First-principles data

Crystal & Symmetry & Theory & Result \\
\hline
MgTlP & R-3m & r2SCAN+rVV10 & absorption of a small sphere in water (400 to 700 nm) 3.7 μm²/μm³; absorption of a small sphere in water (700 to 1350 nm) 0.31 μm²/μm³ \\
CuAgAuZn & F-43m & DFT (r2SCAN) & formation energy -0.09 eV/atom \\
BiCuNiS3 & P212121 & DFT (r2SCAN) & distance to the next valence band 0.00 eV \\
Mn2WSe4 & P1 & DFT (r2SCAN) & elastic constant (C44) 14.3 GPa; elastic constant (C55) 13.6 GPa; elastic constant (C66) 14.9 GPa; elastic constant (C14) 3.0 GPa; elastic constant (C15) -2.1 GPa; elastic constant (C16) -0.7 GPa \\
Ag3Au2Zn8 & R-3m & DFT (r2SCAN) & interband ε2 (0.5 eV) 84; interband ε2 (0.75 eV) 51; interband ε2 (1 eV) 39; interband ε2 (1.25 eV) 33; interband ε2 (1.5 eV) 39; interband ε2 (2 eV) 24 \\
Zr2Ti3Ge4 & P21/c & DFT (r2SCAN) & volume 17.1 Å³/atom \\
Ni5SiB & P4/mmm & DFT (r2SCAN) & interband ε2 (3 eV) 11; interband ε2 (5 eV) 7.0 \\
Nb4ZnC2As & P-6m2 & DFT (r2SCAN) & bulk modulus 181 GPa \\